Calculated properties

Calculations on Pb2HfZrO6 [R3m] with PBE yield a cell length a of 5.906 angstrom, a c-axis lattice parameter of 14.73 angstrom, a mass density of 8.735 g/cm3, an average nearest-neighbor distance of 2.126 angstrom and a mean separation ⟨d⟩ between lead and its 3 closest neighbors of 2.464 angstrom. Calculations on TlAlPSb [P3m1] with PET-MAD-S 1.6 (machine-learned potential) yield a volume of 28.0 A^3/atom. Calculations on Mg2GaAl3O8 [P1] with LDA yield a calculated widest DOS gap near the Fermi level EF of 3.429 eV and a calculated energy gap between occupied and unoccupied states of 3.429 eV. Calculations on the (11-20) face of PtSeTe [P3m1] (slab thickness = 5.9 Å) with PBEsol yield a work function of 5.12 eV.